r2SCAN predicts that Ti₃Si [P4₂/n, tetragonal] has a density of states N(E) averaged over approximately EF ± 0.4 eV of 1.049 states/eV per atom.
PBE predicts that FeNiO₂ [P3m1, trigonal] (under biaxial strain of -1.2% in the (0001) plane) (remark: doubtful) has a density of states N(E) averaged over approximately EF ± 0.4 eV of 0.977 states/eV per atom, a spin polarisation of the electronic states near the Fermi level of -51.53 % and an E(ε) − E(0) of 7.582 meV per atom.
LDA predicts that Nb2WMoS8 [Cm] (remark: doubtful) has a density of states N(E) averaged over approximately EF ± 0.4 eV of 0.442 states/eV per atom.
PBEsol gives Ta3Co8Al [C2/m] (at 1.5 GPa) a density of states N(E) averaged over approximately EF ± 0.4 eV of 0.628 states/eV per atom.
r2SCAN gives PdTi2GeSi2 [P4mm] (at 4 GPa) a density of states N(E) averaged over approximately EF ± 0.4 eV of 0.691 states/eV per atom.
r2SCAN gives RuGe₂ [Cmce, orthorhombic] (under biaxial strain of -1% in the (001) plane) a density of states N(E) averaged over approximately EF ± 0.4 eV of 0.553 states/eV per atom, an E(ε) − E(0) of 1.691 meV per atom and a direction-averaged in-plane stress σip (positive for tension) of -1.314 GPa.
PBE+D3(BJ) gives VMoSSeTe₂ [P3m1, trigonal] (1 GPa) a density of states N(E) averaged over approximately EF ± 0.4 eV of 0.350 states/eV per atom, a spin polarisation of the electronic states near the Fermi level of -23.91 % and a highest spin magnetic moment among all atomic sites of 0.678 μB.
r2SCAN predicts that Y2Co8GaAl [Cmmm] has a density of states N(E) averaged over approximately EF ± 0.4 eV of 0.878 states/eV per atom, a spin polarisation of the electronic states near the Fermi level of -44.35 % and a highest spin magnetic moment among all atomic sites of 1.748 μB.